head-to-tail 90° (011) wall in oIII-phase (Pca21) HfO2, a twin that exchanges b and c, by the operation (a,c,b); r²SCAN (remark: not checked against measurements); γDW 320.2 mJ/m²; energy barrier for collective wall migration by one step (O remains in its cation tetrahedron) 14.3 mJ/m²; polarization change across the domain wall, O staying in its cation tetrahedron 73.9 μC cm⁻²